{"compound": "InGaZnO₄", "space_group": "P2/m", "system": "vanadium-for-gallium substitution, Ga and Zn ordered in rows, charge 0, spin 1, about Cs symmetry, nucleus: Ga with 5 O at 1.87 to 2.17 Å, 3.32 Å from the atom with the most spin, mean of 2 alike", "method": "DD-PBE0 on HSE06 geometries", "⁶⁹Ga quadrupole coupling constant [MHz]": 10.3, "integrated spin magnetization in the atom's Voronoi volume [electrons]": 0.001}
{"compound": "beta-Ga₂O₃", "space_group": "C2/m", "system": "tellurium-for-oxygen substitution (TeO), charge +1, spin 1/2, on the O site with 3 Ga at a mean 1.91 Å, about Cs symmetry, nucleus: Ga with 6 O at 1.94 to 2.10 Å, 4.37 Å from the atom with the most spin, mean of 2 alike", "method": "PBEsol on HSE06 geometries", "remark": "this charge is never the stable one", "⁶⁹Ga quadrupole coupling constant [MHz]": 11.1, "integrated spin magnetization in the atom's Voronoi volume [electrons]": 0.005}
{"compound": "wurtzite GaN", "system": "manganese–boron defect pair (MnGa–BGa), charge 0, spin 2, about C1 symmetry, nucleus: Ga with 4 N at 1.93 to 1.99 Å, 3.12 Å from the atom with the most spin", "method": "HSE06 hybrid DFT", "⁶⁹Ga quadrupole coupling constant [MHz]": -7.13, "asymmetry of the EFG tensor": 0.89, "integrated spin magnetization in the atom's Voronoi volume [electrons]": 0.009, "integrated s spin density inside the atomic PAW sphere [electrons]": 0.003, "net p-electron spin within the atom's projector augmented-wave sphere [electrons]": 0.006, "d-projected spin magnetization within the atom's PAW sphere [electrons]": 0.002}
{"compound": "monoclinic ZrO₂", "space_group": "P2₁/c", "system": "gallium–fluorine defect pair (GaZr–FO), charge -1, spin 1/2, on the O site with 3 Zr at a mean 2.09 Å, about C1 symmetry, nucleus: Ga with 3 O at 1.92 to 2.07 Å, part of the defect and with the most spin", "method": "DD-PBE0 on HSE06 geometries", "remark": "this charge is never the stable one", "⁶⁹Ga quadrupole coupling constant [MHz]": -22.3, "integrated spin magnetization in the atom's Voronoi volume [electrons]": 0.482}
{"compound": "α-quartz SiO₂", "system": "magnesium–gallium defect pair (MgSi–GaSi), charge 0, spin 1/2, about C1 symmetry, nucleus: Ga with 4 O at 1.74 to 2.21 Å, part of the defect, 3.55 Å from the atom with the most spin", "method": "r²SCAN on HSE06 geometries", "⁶⁹Ga quadrupole coupling constant [MHz]": 70.3, "integrated spin magnetization in the atom's Voronoi volume [electrons]": 0.000}